DFT results

formula; symmetry; system; method; result
tetragonal HfZrC2; #123; -; DFT-PBEsol; bulk modulus 246 GPa
cassiterite (SnO2); -; +1.5% biaxial strain in the (001) plane; DFT-PBEsol; "hole mass (harmonic mean over directions) 1.430 m_e; energy relative to the unstrained cell 4.513 meV/atom; mean in-plane stress, positive in tension 4.089 GPa"
trigonal AgPt; #164; -; rSCAN; calculated band gap 0.00 eV
tetragonal HfTiGe2; #123; -; RPBE; "density of states within about 0.2 eV of the Fermi level 0.278 states/eV per atom; mean Fermi velocity 3.663 10⁵ m/s"